{"compound": "Mn₂CoSc₃", "space_group": "No. 123", "method": "TM", "density of states within about 0.2 eV of the Fermi level [states/eV per atom]": 0.996, "spin polarisation near the Fermi level [%]": -56.76, "largest spin moment on one atom [μB]": 2.486}
{"compound": "gamma-TiAl", "space_group": "P4/mmm", "method": "r2SCAN", "density of states within about 0.2 eV of the Fermi level [states/eV per atom]": 0.792, "mean Fermi velocity [10⁵ m/s]": 4.092}
{"compound": "InCu₄Ca", "space_group": "No. 216", "system": "at 2 GPa", "method": "WC", "density of states within about 0.2 eV of the Fermi level [states/eV per atom]": 0.452}
{"compound": "HfLa₂O₂", "space_group": "No. 139", "method": "r2SCAN+SOC", "density of states within about 0.2 eV of the Fermi level [states/eV per atom]": 1.323}
{"compound": "VO₂(R)", "method": "WC", "density of states within about 0.2 eV of the Fermi level [states/eV per atom]": 0.502, "spin polarisation near the Fermi level [%]": 84.70, "largest spin moment on one atom [μB]": 0.883}
{"compound": "CoOs₃Nb₂", "space_group": "No. 166", "method": "r2SCAN", "density of states within about 0.2 eV of the Fermi level [states/eV per atom]": 0.955}
{"compound": "Sn₄Au₃Ba₂As", "space_group": "No. 115", "method": "r2SCAN", "density of states within about 0.2 eV of the Fermi level [states/eV per atom]": 0.393}
{"compound": "Mo₂O₃", "space_group": "No. 167", "system": "uniaxially strained by +1% along [11-20]", "method": "PBEsol", "density of states within about 0.2 eV of the Fermi level [states/eV per atom]": 0.160, "energy relative to the unstrained cell [meV/atom]": 0.925, "uniaxial stress, positive in tension [GPa]": 3.064}
{"compound": "Al₄Co₅Ru", "space_group": "No. 123", "system": "at 5 GPa", "method": "MN15-L", "density of states within about 0.2 eV of the Fermi level [states/eV per atom]": 0.430, "spin polarisation near the Fermi level [%]": -13.85, "largest spin moment on one atom [μB]": 1.676}
{"compound": "Mo₆CoNb₂", "space_group": "No. 12", "method": "r2SCAN", "density of states within about 0.2 eV of the Fermi level [states/eV per atom]": 0.713, "spin polarisation near the Fermi level [%]": 17.33, "largest spin moment on one atom [μB]": 1.936}
{"compound": "InHgPdPt", "space_group": "No. 47", "system": "at 16 GPa", "method": "PBEsol", "density of states within about 0.2 eV of the Fermi level [states/eV per atom]": 0.417, "mean Fermi velocity [10⁵ m/s]": 6.748}
{"compound": "ZnAg₉", "space_group": "No. 83", "method": "PBEsol", "density of states within about 0.2 eV of the Fermi level [states/eV per atom]": 0.270}
{"compound": "In₂STe₂", "space_group": "No. 166", "method": "GAM", "density of states within about 0.2 eV of the Fermi level [states/eV per atom]": 0.252}
{"compound": "Ni₃Mo", "space_group": "No. 194", "method": "LDA (VWN)", "density of states within about 0.2 eV of the Fermi level [states/eV per atom]": 1.052}
{"compound": "SnPdCaGe", "space_group": "No. 160", "system": "in the CaPdGaGe lattice", "method": "PBEsol", "density of states within about 0.2 eV of the Fermi level [states/eV per atom]": 0.418, "mean Fermi velocity [10⁵ m/s]": 5.471}
{"compound": "SrNi2Ga2", "space_group": "P4/nmm", "method": "optB88-vdW", "density of states within about 0.2 eV of the Fermi level [states/eV per atom]": 0.685}
{"compound": "In₃PdIrHf₃", "space_group": "No. 174", "method": "r2SCAN", "density of states within about 0.2 eV of the Fermi level [states/eV per atom]": 0.360}
{"compound": "LiRuSi2O6", "space_group": "R3", "method": "vdW-DF2", "density of states within about 0.2 eV of the Fermi level [states/eV per atom]": 0.436, "spin polarisation near the Fermi level [%]": -96.91, "largest spin moment on one atom [μB]": 0.749}
{"compound": "Cs", "space_group": "Im-3m", "method": "LDA", "density of states within about 0.2 eV of the Fermi level [states/eV per atom]": 1.291, "mean Fermi velocity [10⁵ m/s]": 5.253, "shear modulus (Hill average) [GPa]": 3.08, "Young's modulus (Hill average) [GPa]": 7.93, "elastic constant C11 [GPa]": 8.98, "elastic constant C12 [GPa]": 4.90, "experiment": "shear modulus 0.65 GPa (bcc), Young's modulus 1.75 GPa (bcc), C11 2.47 GPa (bcc), C12 2.06 GPa (cubic, single crystal, 78 K)"}
{"compound": "SnCu₂Pd₂", "space_group": "No. 12", "system": "(001) plane strained biaxially by +3%", "method": "MS-B86bl", "density of states within about 0.2 eV of the Fermi level [states/eV per atom]": 0.395, "energy relative to the unstrained cell [meV/atom]": 9.018, "mean in-plane stress, positive in tension [GPa]": 3.251}
{"compound": "PbGeAs₂", "space_group": "No. 43", "method": "WC", "density of states within about 0.2 eV of the Fermi level [states/eV per atom]": 0.373}
{"compound": "Fe₂Nb", "space_group": "No. 227", "system": "in the LuFe₂ lattice", "method": "r2SCAN+rVV10", "density of states within about 0.2 eV of the Fermi level [states/eV per atom]": 1.070, "spin polarisation near the Fermi level [%]": 45.97, "largest spin moment on one atom [μB]": 2.572}
{"compound": "CuPt₄Ir₃", "space_group": "No. 123", "system": "in the Co₃Pt₄Cu lattice", "method": "r2SCAN+rVV10", "density of states within about 0.2 eV of the Fermi level [states/eV per atom]": 1.142}
{"compound": "Fe₃CrS₄", "space_group": "No. 215", "method": "r2SCAN+SOC", "remark": "doubtful", "density of states within about 0.2 eV of the Fermi level [states/eV per atom]": 0.676, "largest spin moment on one atom [μB]": 2.840, "largest orbital moment on one atom, in size [μB]": 0.059}